- porous OSG (SiCOH) with CH3/Si = 2/3 (Si27C18O45H54 cell), reaction Si-O + H2 → Si-H + H-O of one molecule with one Si-O bond, at one 1.63 Å bond picked as typical, with the attacked Si bonded to 3 O and 1 C, and the leaving O to 2 Si at an angle of 133° to the bond: r2SCAN+rVV10 (remark: the glass is a bond-switching model) zero-point correction to the energy of the molecule beside the bond before it reacts (relative to the free gas and the empty glass) 0.05 eV, zero-point correction to the transition-state energy (relative to the free gas and the empty glass) 0.11 eV, zero-point correction to the reaction energy (from the free gas and the empty glass) 0.24 eV